Calculated properties

Compound, Symmetry, Method, Formation energy from the elements [eV/atom]
Al1 Co1 Fe2, "Pmmm, no. 47", DFT (r2SCAN), -0.2
Ga1 Mn4 V3, "Pmmm, no. 47", DFT (r2SCAN), -0.3
Fr1 K2 Sb1, "Fm3̄m, no. 225", r2SCAN+rVV10, -0.6
Co1 La3 Sb1, "Pnma, no. 62", r2SCAN+rVV10, -0.7
Ge1 Pt2 Si2, "P2₁/m, no. 11", DFT (r2SCAN), -0.4
Bi1 Ge1 Pd6 Sr2, "C2/m, no. 12", DFT (r2SCAN), -0.6
Cu2MnSiS4, I-42m, DFT (r2SCAN), -0.7
Ag1 Ga6 Pd2, "C2/m, no. 12", DFT (r2SCAN), -0.2